TaAs2BiO10 [Fmm2], at 8 GPa
functional: DFT (PBEsol)
D(E) averaged from about 0.4 eV below to about 0.4 eV above EF: 0.196 states/eV per atom

Ba8LaYSe10 [P4]
functional: optPBE-vdW
D(E) averaged from about 0.4 eV below to about 0.4 eV above EF: 0.382 states/eV per atom

TaNb2Mo3 [I4/mmm], I4/mmm order with 56% unlike pairs
functional: r2SCAN meta-GGA
D(E) averaged from about 0.4 eV below to about 0.4 eV above EF: 0.697 states/eV per atom
ΔE relative to the P4/mmm configuration: 0.481 meV atom⁻¹

Cu2Ga2S5 [P6_3/mmc]
functional: r²SCAN+rVV10
D(E) averaged from about 0.4 eV below to about 0.4 eV above EF: 0.461 states/eV per atom

Cu2ZnSnS4 [Ama2], +2.4% uniaxial strain along [100]
functional: r2SCAN meta-GGA
D(E) averaged from about 0.4 eV below to about 0.4 eV above EF: 0.283 states/eV per atom
E_strain: 2.000 meV atom⁻¹
stress along the uniaxial loading direction (positive for tension): 1.267 GPa

Co6NiTa2Sn2 [P3m1]
functional: r2SCAN meta-GGA
D(E) averaged from about 0.4 eV below to about 0.4 eV above EF: 1.038 states/eV per atom

Hf3Zr2VN6 [P3m1]
functional: HSE06 hybrid DFT
D(E) averaged from about 0.4 eV below to about 0.4 eV above EF: 0.281 states/eV per atom

SrCa5Pt3Li3 [Cm], at 2 GPa
functional: r2SCAN meta-GGA
remark: doubtful: the average over energy may be far from the value at the Fermi level itself, and can even change the other way
D(E) averaged from about 0.4 eV below to about 0.4 eV above EF: 0.519 states/eV per atom

Cd2SnS3 [C2/m], Immm order
functional: rev-vdW-DF2
D(E) averaged from about 0.4 eV below to about 0.4 eV above EF: 0.125 states/eV per atom

HfTa2Co3Zn6 [Cmm2], on the lattice of HfTa2Rh3Zn6
functional: r2SCAN meta-GGA
D(E) averaged from about 0.4 eV below to about 0.4 eV above EF: 0.636 states/eV per atom

HfZrN2 [C2/m]
functional: AM05
D(E) averaged from about 0.4 eV below to about 0.4 eV above EF: 0.313 states/eV per atom

Ta2Cr2AlC3 [P6_3/mmc]
functional: DFT (PBEsol)
D(E) averaged from about 0.4 eV below to about 0.4 eV above EF: 0.502 states/eV per atom
degree of spin polarisation around EF: 7.23 %
largest local magnetic moment (spin contribution): 0.796 μ_B